We ran r2SCAN meta-GGA on pyrochlore V2Lu2O7 (external pressure of 3 GPa) and found that its average volume per atom is 11 A^3/atom.